Computed values

Al4 N5 Y1 (R-3m, rhombohedral), -1% biaxial strain in the (10-10) plane | PET-MAD-S 1.6+D3(BJ) (machine-learned potential) | energy relative to the unstrained structure 3.042 meV per atom | ⟨σ∥⟩ (tension positive) -5.276 GPa